Crystal  Symmetry  System  Theory  Remark  top zone-centre optical mode [cm⁻¹]
CaTiF6  #225  -  DFT-PBEsol  without LO-TO splitting  645
SrCaMgS3  #15  -  CAM-B3LYP  without LO-TO splitting  303
RbScMnCl6  P312  -  hybrid DFT (HSE06)  without LO-TO splitting  318
Be6S5O  #157  -  PBEsol+D3(BJ)  without LO-TO splitting  701
Hf2MnN  #63  -  DFT-PBEsol  without LO-TO splitting  535
GaAl3PSb3  #6  -  DFT (r2SCAN)  without LO-TO splitting  393
Zr2MoAu  #123  -  WC  without LO-TO splitting  231
InAl5As6  #146  -  DFT-PBEsol  without LO-TO splitting  353
Sn4S7O  #1  -  MACE-MPA-0 (machine-learned potential)  without LO-TO splitting  712
Ba2Cu3Ga  Pmm2  -  MACE-MPA-0 (machine-learned potential)  without LO-TO splitting  154
RbLiI2O6  #6  -  hybrid DFT (HSE06)  without LO-TO splitting  855
In4AsPSb2  #82  uniaxial strain ε = +2% along [001]  DFT (r2SCAN)  without LO-TO splitting  297